First-principles data

r²SCAN gives a Zn atom (bonded to 5 O; 3.45 Å from the defect) at an O vacancy holding two H (charge 0; as two H on metals; the missing O was bonded to 1 Ga and 3 Zn; nearest metals Ga at 1.6 Å, Zn at 2.1 Å, Zn at 2.2 Å, Zn at 3.0 Å and Zn at 3.5 Å) in amorphous Ga-Zn oxide (Ga:Zn = 1:5) (remark: not checked against measurements; a learned potential made the glass; includes a lasting rearrangement of the glass; with the core hole its sign may differ) a Zn 1s binding energy shift in the initial-state approximation, relative to the Zn mean in the pristine film of -0.57 eV and an initial-state Zn 1s core-level binding energy shift relative to the same atom in the defect-free structure of -0.12 eV.